DFT results

crystal, space group, theory, result
Cu4MgZn8, I4/m, DFT-r2SCAN, interband ε2 (3 eV) 15; interband ε2 (5 eV) 4.0
At2BrGd, C2/m, r2SCAN+rVV10, largest spin moment within a sphere 6.98 μB